{"compound": "LuBiO3", "space_group": "R3c", "system": "(11-20) facet, film 5.9 angstroms in thickness", "method": "PBEsol", "computed band gap [eV]": 3.18}
{"compound": "Sc3Au2Cu", "space_group": "P4/mmm", "system": "(110) surface, 7.0 Å film", "method": "r2SCAN", "computed band gap [eV]": 0.00}
{"compound": "Cs2Se", "system": "(010) film, about 10 Å thick", "method": "HSEsol", "computed band gap [eV]": 2.30}
{"compound": "Zr4CoNiPt2", "space_group": "Pm", "method": "HSE06", "computed band gap [eV]": 0.00}
{"compound": "MgTaPt2", "system": "film with its surfaces parallel to the (110) planes, ca. 12 Å thick, outermost magnesium exchanged for zinc", "method": "HSE06", "computed band gap [eV]": 0.00}
{"compound": "ZrMnPt2", "space_group": "I4/mmm", "system": "(100) facet, film 8.0 angstroms in thickness", "method": "r2SCAN", "computed band gap [eV]": 0.00}
{"compound": "TaMn2Co3", "space_group": "Cmmm", "system": "(010) facet, film 18.5 angstroms in thickness", "method": "WC", "computed band gap [eV]": 0.00}
{"compound": "Ba2CuO3", "space_group": "C2/m", "method": "HSE12s", "remark": "doubtful: a missing or small moment may come from starting with too little spin, or none", "computed band gap [eV]": 0.00}
{"compound": "HfZrTiSe6", "space_group": "Cm", "method": "MS-B86bl", "computed band gap [eV]": 0.18}
{"compound": "Pd4Ni2Ge2Si", "space_group": "Amm2", "system": "(010) surface, 21.7 Å film", "method": "HSE06", "computed band gap [eV]": 0.00}
{"compound": "PbF3", "space_group": "Fm-3m", "method": "HSE06", "computed band gap [eV]": 3.49}
{"compound": "PdZn3", "space_group": "Pm-3m", "system": "(111) surface, 8.8 Å film", "method": "WC", "computed band gap [eV]": 0.00}